Compound & System & Method & Remark & Base-10 logarithm of the ZPE-inclusive rate prefactor in s⁻¹ at 25 °C & log₁₀ of the elementary-step rate constant in s⁻¹ once the molecule has reached the bond, at 400 °C & log10 per-bond rate (s⁻¹, equilibrated with 1 bar of gas, 400 °C) & Base-10 logarithm of the ZPE-inclusive rate prefactor in s⁻¹ at 400 °C & log₁₀ of the elementary-step rate constant in s⁻¹ once the molecule has reached the bond, at 900 °C & log10 per-bond rate (s⁻¹, equilibrated with 1 bar of gas, 900 °C) \\
\hline
borophosphosilicate glass with a 3:2:14 molar ratio of boron to phosphorus to silicon (model composition Si28B6P4O75) & reaction P=O + NH3 → P(NH2)-OH of one molecule with one P=O bond, at one 1.45 Å bond picked for a low transition state, with the attacked P bonded to O at 1.45, O at 1.56, O at 1.57 and O at 1.58 Å, and the double bond's O to P at 1.45 Å, the 1st of 2 such & transition-state theory on r2SCAN+rVV10 & not checked against measurements; the glass is a bond-switching model; no tunnelling or back reaction & 12.4 & 0.3 & -2.1 & 11.5 & 4.8 & 1.1 \\